Computed values

When oxygen vacancy in amorphous In–Ga–O (In:Ga = 1:1) (Fermi level at the conduction band minimum, against ½O2) is calculated with HSE06 (relaxed in HSE06) (remark: a learned potential made the glass; not checked against measurements), the standard deviation across samples of the minimum formation energy over all sites, charge +2 is 0.20 eV and the standard deviation across samples of the minimum formation energy over all sites, charge 0 is 0.21 eV.
When an O vacancy in amorphous Ga-Zn oxide (Ga:Zn = 1:5) (Fermi level at the conduction band minimum, against ½O2) is calculated with HISS (remark: a learned potential made the glass; not checked against measurements), the standard deviation across samples of the minimum formation energy over all sites, charge +2 is 0.35 eV and the standard deviation across samples of the minimum formation energy over all sites, charge 0 is 0.24 eV.